mBJ predicts that Ga2S3 in I41md, no. 109 (-1% uniaxial deformation along [001]) has an electron effective mass m* of 0.43 m0.